InGaZnO4 (R3m) with Mn on 11.1% of the Zn sites (1.4×10²¹ cm⁻³), crystal with Ga and Zn in separate layers, periodic array of neutral dopants, at the undoped r2SCAN lattice, no spin-orbit coupling by DFT-r2SCAN (remark: not checked against measurements) -> doping-induced shift of the lowest sublevel of the split conduction band edge (majority spin) -0.107 eV, spectral weight (lowest level of the split CB edge, majority spin) 16 %, change in energy on doping of the second-lowest component of the split majority-spin conduction band edge 0.033 eV, spectral weight of the second-lowest level into which the conduction band edge splits, majority spin 84 %
reaction Ru(acac)* → Ru(CH3C(O)CHC(CH2)O)* + H* on Al/Ru-terminated RuAl(110), acac: acetylacetonate by harmonic transition-state theory on r²SCAN+rVV10//rev-vdW-DF2 (remark: the same calculation in rev-vdW-DF2 missed its lab check on barriers; the slab's lower magnetic state isn't used) -> 200 °C forward rate constant, log10(k/s⁻¹) 12.1, 300 °C forward rate constant, log10(k/s⁻¹) 12.1, 400 °C forward rate constant, log10(k/s⁻¹) 12.2, log₁₀(k_−1/s⁻¹), reverse step, per site with θ = 1 for each reacting adsorbate, T = 300 °C 5.8